With r²SCAN, we obtain for Ag2 S1 Sn1 Te2 (space group Cmc21) a lowest optical phonon at the zone centre (negative if imaginary) of 24.30 cm⁻¹, a mean lattice thermal conductivity at 300 K of 0.713 W/(m K) and a mean lattice thermal conductivity at 300 K with a single isotope of each element of 0.716 W/(m K). Calculations on Mg2 S1 Te3 Zn2 (space group Pmm2) (+3% strain applied along the [100] axis) with GGA-PBEsol yield a lowest optical phonon at the zone centre (negative if imaginary) of 45.81 cm⁻¹. Calculations on Ag1 Mo3 (space group P2/m) with EAM (force field) yield a lowest optical phonon at the zone centre (negative if imaginary) of 88.95 cm⁻¹. With BEEF-vdW, we obtain for Al1 In1 S3 (space group Cmc21) a lowest optical phonon at the zone centre (negative if imaginary) of 36.05 cm⁻¹.